DFT results

According to r2SCAN, O4WY (space group Cmmm) ((001) plane strained biaxially by -2%) (remark: without LO-TO splitting) has a top zone-centre optical mode of 851 cm^-1.

At the PET-OMat-S (machine-learned potential) level, BaIrRhB2 (space group I-4m2) (remark: without LO-TO splitting) shows a top zone-centre optical mode of 560 cm^-1.